1. L12 TiAl3 (Pm-3m), Pb substituting for Ti, 25% Pb: PBEsol+DMFT maximum long-time d-shell magnetic moment in the paramagnetic phase 0.157 μB, highest instantaneous on-site magnetic moment of the d electrons 1.662 μB